First-principles data

Rb2KCu3As2 (space group R-3m), neutral K-on-Rb antisite, 32-atom cell | r2SCAN | mean outward displacement of first-shell atoms from the defect site: -0.032 Å | largest displacement of a host atom: 0.144 Å
Y₂AgSn (space group #123), neutral vacant Y site (Va_Y), supercell size: 32 atoms | r2SCAN | mean outward displacement of first-shell atoms from the defect site: -0.030 Å | largest displacement of a host atom: 0.216 Å
Ga₆Al₂N₅As₃ (space group #1), neutral vacant N site (Va_N) (site 1 of 5), supercell size: 32 atoms | r2SCAN | mean outward displacement of first-shell atoms from the defect site: -0.009 Å | largest displacement of a host atom: 0.871 Å
LaSc₂BiO₆ (space group #25), neutral vacant O site (Va_O) (next to 2 Bi and 2 Sc), supercell size: 30 atoms | HSE06 | mean outward displacement of first-shell atoms from the defect site: -0.057 Å | largest displacement of a host atom: 0.517 Å